Calculated properties

- Co3PtSi4 (cobalt platinum silicide) (space group R3, rhombohedral): PET-OMat-S (machine-learned potential) (remark: without LO-TO splitting) top zone-centre optical mode 394 cm-1